r2SCAN on HSE06 geometries predicts that the fluorine-lanthanum pair (F_O–La_Hf) in HfO2 [Pca21] (charge -1, spin 1/2, on the O site with 3 Hf at a mean 2.10 Å, about C1 symmetry, nucleus: Hf with 7 O at 2.05 to 2.25 Å, 3.14 Å from the atom with the most spin) (remark: hardly checked against measurements for such a metal; this charge is never the stable one; the electron may be partly the host's own; the orbital term is left out, and may be large; the isotropic part lacks core polarization) has a ¹⁷⁷Hf isotropic hyperfine parameter a_iso of -3.16 MHz and a ¹⁷⁷Hf dipolar HFC A_dip (A∥ = A_iso + 2A_dip) of 7.59 MHz.